Computed values

H_i in amorphous InGaZnO<sub>4</sub> with a low mass density of 5.53 g/cm³, site average, O bonded to 1×Ga + 2×Zn
functional: r2SCAN
remark: a learned potential made the glass; not checked against measurements
energy relative to the average O site (charge +1): -0.23 eV